Computed values

Formula, Space group, System, Functional, CO bond length after adsorption [Å]
SnNiF₆, R-3, (01-12)-oriented surface, DFT (r2SCAN), 1.120
AlPdF₆, P-1, (011)-oriented surface, DFT (r2SCAN), 1.119